Y2O3 [P21/m], +1.5% biaxial strain in the (010) plane / GGA-PBEsol / effective mass of electrons: 1.00 mₑ
ordered Sn₀.₅Ge₀.₅S₀.₅Se₀.₅ [Pmc2₁, #26], -2% biaxial strain in the (001) plane / rev-vdW-DF2 (remark: doubtful: the gap is so narrow that the bands may be inverted) / effective mass of electrons: 0.26 mₑ
Na2Cu2SeTe [P4mm] / GGA-PBEsol / effective mass of electrons: 0.08 mₑ
cubic perovskite CaHfO3 [Pm-3m], at 1.5 GPa / r²SCAN / effective mass of electrons: 0.51 mₑ
Pb2TiSnO6 [P4mm] / LDA+U / effective mass of electrons: 0.40 mₑ
Cd₇S₅Se₂ [R3m, #160] / GGA-PBE / effective mass of electrons: 0.09 mₑ
WO3 [P4/nmm], +1.5% biaxial strain in the (001) plane, other dimensions held / GGA-PBEsol (remark: doubtful) / effective mass of electrons: 0.24 mₑ; vs measured: unstrained WO3 (P21/c): electron mass = 0.9 m_e (298 K, approximate value)
ordered Sn₀.₂₅Ge₀.₇₅Br₂ [P6̄m2, #187] / GGA-PBE / effective mass of electrons: 1.11 mₑ
GeHfO₄ [P4̄m2, #115] / r²SCAN / effective mass of electrons: 0.28 mₑ
CdMnSe₂ [Cm, #8], +1.6% biaxial strain in the (010) plane / LAK / effective mass of electrons: 0.22 mₑ
BaCaTi2O6 [I-42m] / r²SCAN / effective mass of electrons: 1.22 mₑ
Na₅S₂Se₂Y [P2₁, #4] / LDA / effective mass of electrons: 0.31 mₑ